Calculated properties

Crystal & Symmetry & Case & Method & Lowest optical phonon at the zone centre (negative if imaginary) [cm⁻¹] \\
\hline
InGaS3 & R3c & - & MACE-MPA-0 (machine-learned potential) & 48.25 \\
cubic Li3Bi & Fm-3m & - & PBE+D3(BJ) & 189.8 \\
CdZnAsI & R3m & -3% biaxial strain in the (0001) plane, other dimensions held & PET-OMAD-S (machine-learned potential) & 35.63 \\
LaY & P-6m2 & - & DFT-LDA & 50.25 \\
HfTi2VO8 & Pmmm & - & GGA-PBE & -248.7 \\
ordered Si0.5Ge0.5 & P-6m2 & -1.5% biaxial strain parallel to (10-10) & GFN1-xTB (tight binding) & 58.02 \\
Ca2SnO4 & Pbam & uniaxial [001] strain of -1.5% & PET-MAD-S 1.6+D3(BJ) (machine-learned potential) & 106.0 \\
YGaN2 & Pmc21 & - & PET-OMat-S (machine-learned potential) & 86.85 \\
TiTaNi4 & F-43m & - & EAM (force field) & 83.10 \\
ordered In0.5Ga0.5Se0.5Te0.5 & P-6m2 & +1% biaxial strain parallel to (0001) & PET-OMat-S+D3(BJ) (machine-learned potential) & 17.75 \\
Pd5ZnSe & P4/mmm & fixed Pd5CdSe cell & GGA-PBEsol & 79.06 \\
ordered Zn0.5Cd0.5Te & P-4m2 & +1.2% biaxial strain parallel to (001) & bond-order (force field) & 90.34 \\